Calculations on Cd_i in TiSi (Pnma) with DFT-r2SCAN (remark: not checked against measurements; it pushes an atom of Si off its site) yield a solution energy (against bulk Cd) of 5.88 eV.